First-principles data

Formula; Symmetry; Case; Theory; Remark; E_f [eV]
ordered MoS1.5Se0.5; P3m1, trigonal; neutral Mo on the S site (site 3 of 3), 24-site supercell, all Δμ = 0 relative to the elemental phases; DFT-r2SCAN; doubtful: it includes the strain energy of another functional's geometry; 4.98
CuPt-type GaAs0.5Sb0.5; -; neutral As vacancy, 28-site supercell, all Δμ = 0 relative to the elemental phases; PBE+D3; doubtful: it includes the strain energy of another functional's geometry; 2.14